the reaction MoO(OH)I2* → MoOI2* + OH* on Mo(111) by RPBE//rev-vdW-DF2 (remark: this method puts whole depositions too far uphill; a bond is so stretched that an adsorbate may be little more than its pieces) => Δ_rE for separately adsorbed species 0.06 eV